Computed values

- W3MoSe8 (P-6m2), holes: r2SCAN + spin-orbit coupling (remark: The undoped crystal's own electrons and holes change the coefficient by 10 μV/K or more up to 10¹⁸ per cm³ at 900 K, and the second set's often at heavier doping and lower temperature too. Those values hang on the gap, and on giving electrons and holes the same relaxation time. r2SCAN usually makes a gap too narrow. HSE06 gives these bands a gap of 1.31 eV) thermopower S with 1e+18 carriers/cm³ at 300 K 486 μV/K, thermopower S with 1e+19 carriers/cm³ at 300 K 292 μV/K, thermopower S with 1e+20 carriers/cm³ at 300 K 144 μV/K, thermopower S with 1e+21 carriers/cm³ at 300 K 35 μV/K
- CaMg(AsO4)F (C2/c), holes: HSE06 + spin-orbit coupling (remark: The holes are so heavy that they may hop rather than move in bands, which the calculation assumes) thermopower S with 1e+18 carriers/cm³ at 300 K 722 μV/K, thermopower S with 1e+19 carriers/cm³ at 300 K 525 μV/K, thermopower S with 1e+20 carriers/cm³ at 300 K 332 μV/K, thermopower S with 1e+21 carriers/cm³ at 300 K 175 μV/K
- ZrP₂O₆F₂ (P-3m1), electron transport: HSE06 + spin-orbit coupling thermopower S with 1e+18 carriers/cm³ at 300 K -564 μV/K, thermopower S with 1e+19 carriers/cm³ at 300 K -367 μV/K, thermopower S with 1e+20 carriers/cm³ at 300 K -182 μV/K, thermopower S with 1e+21 carriers/cm³ at 300 K -37 μV/K
- Ge2SeS (R3m), holes: HSE06 + spin-orbit coupling thermopower S with 1e+18 carriers/cm³ at 300 K 453 μV/K, thermopower S with 1e+19 carriers/cm³ at 300 K 258 μV/K, thermopower S with 1e+20 carriers/cm³ at 300 K 92 μV/K, thermopower S with 1e+21 carriers/cm³ at 300 K 19 μV/K
- CrLa₆O₁₂ (R-3), electron transport: HSE06 + spin-orbit coupling (remark: The electrons are so heavy that they may hop rather than move in bands, which the calculation assumes) thermopower S with 1e+18 carriers/cm³ at 300 K -769 μV/K, thermopower S with 1e+19 carriers/cm³ at 300 K -570 μV/K, thermopower S with 1e+20 carriers/cm³ at 300 K -372 μV/K, thermopower S with 1e+21 carriers/cm³ at 300 K -172 μV/K
- C₁₂H₈FeN₁₀ (C2/m), free holes: r2SCAN + spin-orbit coupling thermopower S with 1e+18 carriers/cm³ at 300 K 680 μV/K, thermopower S with 1e+19 carriers/cm³ at 300 K 482 μV/K, thermopower S with 1e+20 carriers/cm³ at 300 K 284 μV/K, thermopower S with 1e+21 carriers/cm³ at 300 K 90 μV/K
- BeZn₄S₅ (I-4m2), free holes: r2SCAN + spin-orbit coupling thermopower S with 1e+18 carriers/cm³ at 300 K 537 μV/K, thermopower S with 1e+19 carriers/cm³ at 300 K 342 μV/K, thermopower S with 1e+20 carriers/cm³ at 300 K 165 μV/K, thermopower S with 1e+21 carriers/cm³ at 300 K 46 μV/K
- CuPS3 (P42/mnm), holes: HSE06 + spin-orbit coupling thermopower S with 1e+18 carriers/cm³ at 300 K 654 μV/K, thermopower S with 1e+19 carriers/cm³ at 300 K 456 μV/K, thermopower S with 1e+20 carriers/cm³ at 300 K 263 μV/K, thermopower S with 1e+21 carriers/cm³ at 300 K 100 μV/K
- orthorhombic PbCaO₃, free holes: r2SCAN + spin-orbit coupling (remark: The undoped crystal's own electrons and holes change the coefficient by 10 μV/K or more up to 10¹⁸ per cm³ at 900 K, and the second set's often at heavier doping and lower temperature too. Those values hang on the gap, and on giving electrons and holes the same relaxation time. r2SCAN usually makes a gap too narrow. HSE06 gives these bands a gap of 1.70 eV) thermopower S with 1e+18 carriers/cm³ at 300 K 633 μV/K, thermopower S with 1e+19 carriers/cm³ at 300 K 437 μV/K, thermopower S with 1e+20 carriers/cm³ at 300 K 258 μV/K, thermopower S with 1e+21 carriers/cm³ at 300 K 116 μV/K
- bodieite (Bi₂SO₁₀Te₂), electron transport: HSE06 + spin-orbit coupling thermopower S with 1e+18 carriers/cm³ at 300 K -662 μV/K, thermopower S with 1e+19 carriers/cm³ at 300 K -464 μV/K, thermopower S with 1e+20 carriers/cm³ at 300 K -270 μV/K, thermopower S with 1e+21 carriers/cm³ at 300 K -102 μV/K
- TiHf₂Sr₃O₉ (P-3m1), free holes: HSE06 + spin-orbit coupling thermopower S with 1e+18 carriers/cm³ at 300 K 721 μV/K, thermopower S with 1e+19 carriers/cm³ at 300 K 523 μV/K, thermopower S with 1e+20 carriers/cm³ at 300 K 327 μV/K, thermopower S with 1e+21 carriers/cm³ at 300 K 148 μV/K
- AlInCu₂S₄ (I-42m), free holes: HSE06 + spin-orbit coupling thermopower S with 1e+18 carriers/cm³ at 300 K 570 μV/K, thermopower S with 1e+19 carriers/cm³ at 300 K 374 μV/K, thermopower S with 1e+20 carriers/cm³ at 300 K 195 μV/K, thermopower S with 1e+21 carriers/cm³ at 300 K 79 μV/K